First-principles data

Fe(SO$_4$)$_2$ in P1; r²SCAN+U; shortest S–O distance 1.43 Å; shortest Fe–O distance 1.93 Å